Calculated properties

Compound & Space group & Method & Result \\
\hline
Pt3Cu5 & C2/m & r2SCAN & real part of the dielectric function at 633 nm -9.3; imaginary relative permittivity (2nk) at 633 nm 19 \\
hexagonal ScZrSnC & P6₃mc & r2SCAN & band center ε_5p − EF of occupied Sn states -2.62 eV; number of 2p electrons per carbon atom in filled states 3.4; band center ε_2p − EF of occupied C states -2.75 eV \\
K5OBrCl2 & Immm & r2SCAN+rVV10 & hole mass along the a-axis 0.60 mₑ \\
SrIn2P2 & P63/mmc & r2SCAN+rVV10 & VB1–VB2 splitting 0.98 eV \\
Y3Mg2Ru & Cmmm & r2SCAN & reflectance at 450 nm 52 %; reflectance at 550 nm 54 %; reflectance at 633 nm 53 %; reflectance at 650 nm 53 % \\
orthorhombic V₆CrRu₅ & Immm & r2SCAN & 44 component of the elastic stiffness tensor in Voigt notation 105 GPa; 55 component of the elastic stiffness tensor in Voigt notation 120 GPa; 66 component of the elastic stiffness tensor in Voigt notation 105 GPa \\
K2Li14Pb3O14 & Immm & r2SCAN & formation energy from the elements -1.76 eV/atom \\
orthorhombic Y₃WO₇ & C222₁ & HSE06 & computed band gap 1.34 eV \\
tetragonal ZrP₂Se₆ & P4₂/m & r2SCAN+rVV10 & me* 0.86 mₑ \\
orthorhombic Y₂AlSi & Amm2 & r2SCAN & K0 79 GPa \\
monoclinic Sn₂SBrCl & P2/c & r2SCAN+rVV10 shifted to the HSE06 gap & refractive index nb at 589 nm 2.80; refractive index at 6° from [001] at a wavelength of 589 nm 2.86; 589 nm index of refraction with vibration direction approximately normal to (100) 3.20 \\
LuTiSi & P4/nmm & r2SCAN & unsigned quadrupole coupling constant (QCC) of Ti 4.63 MHz; highest zero-field quadrupole resonance frequency of the Ti nuclei 0.993 MHz; principal component of the electric field gradient at the silicon site 0.23 ×10²¹ V/m²; electric field gradient asymmetry η at the silicon nucleus 0.00 \\
rhombohedral Na₄HgAs₂ & R-3m & r2SCAN + SOC & valence-band spin splitting 0.00 meV; valence-band spin-splitting strength αv 0.00 eV Å; spin splitting ΔCB 0.00 meV; conduction band spin splitting parameter αc 0.00 eV Å \\
orthorhombic V₂Ru₅Si & Pbam & r2SCAN & volume 13.1 Å^3/atom \\
orthorhombic ordered Ta₂.₂Nb₀.₈B₄ & Immm & r2SCAN & bandwidth of hyperbolic dispersion 0.00 eV; average imaginary part of the interband relative permittivity (800–2500 nm) 33 \\
FeCu6Zn5 & Cmmm & r2SCAN & iron 3d density of states at the Fermi energy per eV per iron atom 1.17; copper 3d density of states at the Fermi energy per eV per copper atom 0.084; zinc 3d density of states at the Fermi energy per eV per zinc atom 0.007 \\